Computed values

Calculations on rhombohedral elemental antimony (-1% equibiaxial strain in (0001)) with DFT (PBEsol) yield a lowest optical phonon at the zone centre (negative if imaginary) of 97.69 cm⁻¹. With SevenNet-0+D3(BJ) (machine-learned potential), we obtain for InGa3Te2Se2 (P3m1) (-0.8% biaxial strain in the (0001) plane) (remark: without LO-TO splitting) a highest zone-center phonon of 265 cm-1. With WC, we obtain for η-AuSn4 (Ccce, #68) (-0.5% equibiaxial strain in (001)) a density of states within about 0.2 eV of the Fermi level of 0.443 states/eV per atom. Calculations on Sn3GeO8 (C2/m, #12) with DFT (LDA) yield an electron effective mass of 0.16 m_e.